Calculated properties

Mo(100) slab, initially bare, with Cl surface coverage of 15.2 atoms per square nanometre, reaction HCl(g) → Cl(surface) + 1/2 H2(g), 0.79 nm² slab cell by rev-vdW-DF2//r2SCAN+rVV10 (remark: r2SCAN+rVV10 missed its lab check; a rebuilt layer, which a real surface needn't reach; r2SCAN+rVV10's magnetism here may be an artefact) → mean energy of reaction for building up this coverage from zero -1.30 eV
the reaction Cu(CH3C(O)CHC(CH2)O)(P(CH3)3)* → Cu(P(CH3)3)* + CH3C(O)CHC(CH2)O* on Cu(111) by harmonic transition-state theory on RPBE//rev-vdW-DF2 → 200 °C forward rate constant, log10(k/s⁻¹) 7.6, 300 °C forward rate constant, log10(k/s⁻¹) 8.4, 400 °C forward rate constant, log10(k/s⁻¹) 8.9, log10 of the site-normalized backward rate constant in s⁻¹ at unit coverages, 300 °C 11.2
Ba-doped tetragonal (P42/nmc) Hf0.5Zr0.5O2 with Ba on 3.12% of cation sites and compensating vacancies on 1.56% of O sites, lattice-matched to the polar phase's (001) plane under -2% biaxial strain, own minimum-energy orientation, cation disorder from a single Zr16Hf15BaO63 SQS by LDA (remark: the same calculation in r2SCAN+rVV10 missed its lab check; the tetragonal cell is distorted, and is tetragonal only on average) → mean static dielectric constant at fixed strain 31.1, static εzz at fixed strain (z along both the film normal and the fourfold axis) 27.2, smallest principal value of εr^S (static) 25.9, middle principal static relative permittivity at fixed strain 30.7, maximum principal value of the clamped static dielectric tensor (constant strain) 36.5
non-crystalline In-Ga oxide of metal composition In:Ga = 3:1, O atom (bonded to 2 In and 1 Ga; 2.89 Å from the defect) at an O vacancy holding two H (charge +2; as one H on metal and a hydroxyl; the missing O was bonded to 1 In and 2 Ga; nearest metals In at 1.8 Å, Ga at 1.8 Å, Ga at 2.7 Å, Ga at 2.9 Å and Ga at 3.5 Å) by LAK on r2SCAN geometries (remark: such values missed their lab check; a learned potential made the glass) → C_Q(¹⁷O) -4.84 MHz
O2 adsorbed on the clean Si-Co-Si-terminated CoSi2(111) surface, coverage 0.91 per nm², reacted: split into 2 × O (on Si), 1 O-O bond opened by rev-vdW-DF2 (remark: not checked against measurements; other products may be lower) → reactive adsorption energy from the gas (negative if exothermic) -5.81 eV
3C-SiC (F-43m), Mo on Si's site, neutral, 2 unpaired electrons, 1e20 defects/cm³ by HSE06 (partly with r2SCAN force constants) + T-matrix and Boltzmann transport (remark: the same calculation in r2SCAN missed its lab check; leaves out scattering by the defect's spin or reorientation; from a small supercell, whose images affect the defect strongly) → mode-averaged phonon-defect scattering rate at 2 THz with only the interatomic force constants (IFCs) perturbed 0.11 ns⁻¹, mode-averaged phonon-defect scattering rate at 3 THz with only the interatomic force constants (IFCs) perturbed 0.62 ns⁻¹, mode-averaged phonon-defect scattering rate at 4 THz with only the interatomic force constants (IFCs) perturbed 2.5 ns⁻¹, mode-averaged phonon-defect scattering rate at 6 THz with only the interatomic force constants (IFCs) perturbed 59 ns⁻¹, mode-averaged phonon-defect scattering rate at 8 THz with only the interatomic force constants (IFCs) perturbed 130 ns⁻¹, mode-averaged phonon-defect scattering rate at 12 THz with only the interatomic force constants (IFCs) perturbed 46 ns⁻¹
heavily doped InP (F-43m) with 1.56% substitution of P by C ([C] = 3.1×10²⁰ cm⁻³), neutral dopants in a periodic supercell, lattice constants fixed at the undoped r2SCAN+rVV10 values, without SOC by r²SCAN (remark: the same calculation in HSE06 missed its lab check) → Burstein–Moss shift of the undoped host at the same hole concentration in the rigid-band approximation 0.214 eV, m_opt (pristine host, rigid-band model, equal hole density) 0.496 m_e, unscreened plasmon energy of the undoped host at matched hole density in the rigid-band approximation (RBA) 0.923 eV
amorphous InGaZnO_x (In/Ga/Zn molar ratio 1/2/1), O atom (bonded to 1 In and 2 Ga; to 1 In, 2 Ga and 1 Zn without the defect; 1.90 Å from the defect) at interstitial H (charge +1; as a hydroxyl; nearest metals Ga at 2.4 Å, In at 2.6 Å, In at 2.7 Å, In at 2.9 Å and In at 3.0 Å) by r²SCAN (remark: such values missed their lab check; a learned potential made the glass; the sign means little, as η is near 1) → C_Q(¹⁷O) 3.86 MHz, electric field gradient asymmetry parameter 0.95
amorphous InGaZnO4 of low density (4.75 g/cm³) by DD-PBE0 (remark: a learned potential made the glass; larger cells give narrower gaps) → calculated bandgap with tail states included 4.15 eV
silicon (Si) (Fd-3m), under (110)[1-10] shear, all other stress components relaxed by r²SCAN → strain normal to the shear plane at 42% shear strain -10.1 %
HZO (HfZrO4) (Cmmm), phosphorus-on-hafnium substitution (P_Hf) by HSE → d_min(P–O), q = +1 1.55 Å, off-centre displacement of the P atom at charge +1 0.68 Å, d_min(P–O), q = -1 1.66 Å, off-centre displacement of the P atom at charge -1 0.56 Å
Al(111) with 0.9 I/nm² on the terrace, etch step *AlI + *I → AlI2(g) (the Al is an adatom, and takes I from the terrace), 1.10 nm² slab cell by r2SCAN+rVV10 (remark: not checked against measurements; the open-shell product is less sure) → reaction energy to the separated products 2.14 eV, desorption energy (E_des) of the gas-phase product 2.43 eV
amorphous InGaZnO_x (In/Ga/Zn molar ratio 1/3/6), O atom (bonded to 2 Ga and 1 Zn at 1.82 to 1.95 Å), quenched structure 4, no defects by LAK on r2SCAN geometries (remark: such values missed their lab check; a learned potential made the glass) → C_Q(¹⁷O) 5.25 MHz
interstitial O2 molecule in amorphous In-Ga-Zn oxide (In:Ga:Zn = 2:3:1), at a site next to a void, relaxing in charge state 0 to triplet O2 with one O–In bond of 2.53 Å and the other O not bonded to any metal by DD-PBE0 (remark: a learned potential made the glass; not checked against measurements, and a related check on crystals missed; one site in one model) → (0/−2) charge transition level below the CBM 1.21 eV, (0/−1) charge transition level below the CBM 1.38 eV, (−1/−2) charge transition level below the CBM 1.03 eV
free-standing monolayer h-BN with a Stone-Wales defect and one adsorbed Mn atom, at the saddle point for penetration through the sheet by r2SCAN+rVV10 (remark: the atom heals the defect) → out-of-plane position relative to the sheet centre plane 1.89 Å, Bader charge on the Mn atom 0.53 e, Hirshfeld-partitioned spin magnetization on Mn 5.14 μ_B, M_tot 5 μ_B, minimum Mn–N separation 2.15 Å, minimum Mn–B separation 2.23 Å
(101) surface of α-cristobalite SiO2 with an areal chlorine density of 4.9 nm⁻², HfCl4 adsorbed, in-plane cell area 1.63 nm² by rev-vdW-DF2//r2SCAN+rVV10 (remark: not checked against measurements) → molecular adsorption energy (negative if bound) -0.29 eV